PtCuSn2 (space group P-3m1) was studied in PET-OMAD-S (machine-learned potential) (remark: without LO-TO splitting), where its maximum zone-center phonon frequency (no LO-TO splitting) equals 229 cm-1.

Within PBEsol, GeSnO3 (space group Pm-3m) (remark: without LO-TO splitting) is found to have a maximum zone-center phonon frequency (no LO-TO splitting) of 758 cm-1.